First-principles data

Compound & System & Method & Remark & Energy relative to the polar Pca21 film [meV per formula unit] \\
\hline
Ba-doped m-ZrO2 (P21/c), 6.25 cat% Ba, with 3.12% compensating O vacancies & Zr30Ba2O62 SQS supercell, one configuration, matched to the polar phase's (111) plane at 0% biaxial strain, own lowest-energy orientation & r²SCAN & not checked against measurements; the monoclinic phase is strongly distorted & 47.2 \\
polar orthorhombic Hf0.5Zr0.5O2 (space group 29) with cation-site Ba at 3.12% and compensating O vacancies on 1.56% of the O sublattice & Zr16Hf15BaO63 SQS supercell, one configuration, matched to the polar phase's (111) plane at -1% biaxial strain, own lowest-energy orientation & LDA & not checked against measurements & 0.0 \\
tetragonal P42/nmc HfO2 with In substituting 6.25% of the cation sites and charge-compensating vacancies on 1.56% of the O sites & Hf30In2O63 SQS supercell, one configuration, matched to the polar phase's (111) plane at -2% biaxial strain, own lowest-energy orientation & PBEsol & the same calculation in r2SCAN+rVV10 missed its lab check; the tetragonal cell is distorted, and is tetragonal only on average & 8.3 \\
tetragonal P42/nmc Hf0.5Zr0.5O2 with Zn substituting 3.12% of the cation sites and charge-compensating vacancies on 1.56% of the O sites & Zr16Hf15ZnO63 SQS supercell, one configuration, matched to the polar phase's (001) plane at -2% biaxial strain, own lowest-energy orientation & PBEsol & the same calculation in r2SCAN+rVV10 missed its lab check & 24.6 \\
Ga-doped m-ZrO2 (P21/c), 6.25 cat% Ga, with 1.56% compensating O vacancies & Zr30Ga2O63 SQS supercell, one configuration, matched to the polar phase's (111) plane at +2% biaxial strain, own lowest-energy orientation & LDA & not checked against measurements & 5.0 \\
polar orthorhombic HfO2 (space group 29) with cation-site Al at 12.5% and compensating O vacancies on 3.12% of the O sublattice & Hf28Al4O62 SQS supercell, one configuration, matched to the polar phase's (111) plane at 0% biaxial strain, own lowest-energy orientation & HSE06 on r²SCAN+rVV10 geometries & not checked against measurements; a more distorted form of the stress-free polar phase is lower & 0.0 \\
antipolar orthorhombic Pbca HfO2 with a strontium cation fraction of 6.25% and a compensating oxygen-vacancy concentration of 3.12% of O sites & Hf30Sr2O62 SQS supercell, one configuration, matched to the polar phase's (111) plane at 0% biaxial strain, own lowest-energy orientation & PBEsol & not checked against measurements & -23.4 \\
antipolar orthorhombic Pbca HfO2 with a calcium cation fraction of 6.25% and a compensating oxygen-vacancy concentration of 3.12% of O sites & Hf30Ca2O62 SQS supercell, one configuration, matched to the polar phase's (001) plane at 0% biaxial strain, own lowest-energy orientation & LDA & not checked against measurements & -17.6 \\
polar orthorhombic ZrO2 (space group 29) with cation-site Sc at 12.5% and compensating O vacancies on 3.12% of the O sublattice & Zr28Sc4O62 SQS supercell, one configuration, matched to the polar phase's (001) plane at 0% biaxial strain, own lowest-energy orientation & HSE06 on r²SCAN+rVV10 geometries & not checked against measurements & 0.0 \\
antipolar orthorhombic (Pbca) ZrO2 with uncompensated vacancies on 3.12% of the O sites & clamped to the polar phase's (111) plane at -2% biaxial strain, in its own lowest orientation, Zr32O62 cell & PBEsol & not checked against measurements & -21.4 \\
antipolar orthorhombic Pbca HfO2 with a gadolinium cation fraction of 6.25% and a compensating oxygen-vacancy concentration of 1.56% of O sites & Hf30Gd2O63 SQS supercell, one configuration, matched to the polar phase's (001) plane at -3% biaxial strain, own lowest-energy orientation & PBEsol & not checked against measurements & -77.7 \\
Ba-doped m-HfO2 (P21/c), 6.25 cat% Ba, with 3.12% compensating O vacancies & Hf30Ba2O62 SQS supercell, one configuration, matched to the polar phase's (001) plane at 0% biaxial strain, own lowest-energy orientation & PBEsol & not checked against measurements & 9.9 \\
Sc-doped m-HfO2 (P21/c), 6.25 cat% Sc, with 1.56% compensating O vacancies & Hf30Sc2O63 SQS supercell, one configuration, matched to the polar phase's (001) plane at -2% biaxial strain, own lowest-energy orientation & HSE06 on r²SCAN+rVV10 geometries & not checked against measurements & -54.0 \\
La-doped m-ZrO2 (P21/c), 6.25 cat% La, with 1.56% compensating O vacancies & Zr30La2O63 SQS supercell, one configuration, matched to the polar phase's (001) plane at -1% biaxial strain, own lowest-energy orientation & r²SCAN+rVV10 & not checked against measurements & -3.6 \\
t-phase HfO2 (space group P42/nmc) with 6.25 cation% Al and 6.25 cation% Nb & Hf28Al2Nb2O64 SQS supercell, one configuration, matched to the polar phase's (001) plane at -2% biaxial strain, own lowest-energy orientation & PBEsol & the same calculation in r2SCAN+rVV10 missed its lab check; the tetragonal cell is distorted, and is tetragonal only on average & 23.7 \\
polar orthorhombic (Pca21) HfO2 with La on 6.25% of the cation sites and Nb on 6.25% of the cation sites & Hf28La2Nb2O64 SQS supercell, one configuration, matched to the polar phase's (001) plane at 0% biaxial strain, own lowest-energy orientation & r²SCAN+rVV10 & not checked against measurements & 0.0 \\
Y,Nb co-doped antipolar orthorhombic Pbca HfO2 with 6.25% Y and 6.25% Nb on the cation sites & Hf28Y2Nb2O64 SQS supercell, one configuration, matched to the polar phase's (001) plane at 0% biaxial strain, own lowest-energy orientation & r²SCAN+rVV10 & not checked against measurements & -16.5 \\
antipolar orthorhombic Pbca ZrO2 with a beryllium cation fraction of 3.12% and a compensating oxygen-vacancy concentration of 1.56% of O sites & Zr31BeO63 SQS supercell, one configuration, matched to the polar phase's (001) plane at -2% biaxial strain, own lowest-energy orientation & LDA & not checked against measurements & -44.6 \\
nonpolar orthorhombic Pbcn polymorph of HfO2 at an Y cation fraction of 6.25% and a compensating O-vacancy site fraction of 1.56% & Hf30Y2O63 SQS supercell, one configuration, matched to the polar phase's (001) plane at -3% biaxial strain, own lowest-energy orientation & r²SCAN+rVV10 & not checked against measurements & 26.0 \\
antipolar orthorhombic Pbca Hf0.5Zr0.5O2 with a gadolinium cation fraction of 12.5% and a compensating oxygen-vacancy concentration of 3.12% of O sites & Hf14Zr14Gd4O62 SQS supercell, one configuration, matched to the polar phase's (111) plane at -2% biaxial strain, own lowest-energy orientation & r²SCAN+rVV10 & not checked against measurements & 5.1 \\
non-polar orthorhombic (Pbcn) HfO2 with Be on 3.12% of the cation sites and compensating vacancies on 1.56% of the O sites & clamped to the polar phase's (111) plane at +2% biaxial strain, in its own lowest orientation, one quasi-random Hf31BeO63 cell & PBEsol & not checked against measurements & 43.8 \\
antipolar orthorhombic Pbca Hf0.5Zr0.5O2 with an erbium cation fraction of 6.25% and a compensating oxygen-vacancy concentration of 1.56% of O sites & Hf15Zr15Er2O63 SQS supercell, one configuration, matched to the polar phase's (001) plane at +2% biaxial strain, own lowest-energy orientation & PBEsol & not checked against measurements & -20.0 \\
Sr-doped m-Hf0.5Zr0.5O2 (P21/c), 3.12 cat% Sr, with 1.56% compensating O vacancies & Zr16Hf15SrO63 SQS supercell, one configuration, matched to the polar phase's (111) plane at +1% biaxial strain, own lowest-energy orientation & LDA & not checked against measurements & 28.6 \\
antipolar o-Hf0.5Zr0.5O2 (Pbca) with Ce substituted at 12.5% of the cation sites & Hf14Zr14Ce4O64 SQS supercell, one configuration, matched to the polar phase's (111) plane at +2% biaxial strain, own lowest-energy orientation & r²SCAN & not checked against measurements & 7.9 \\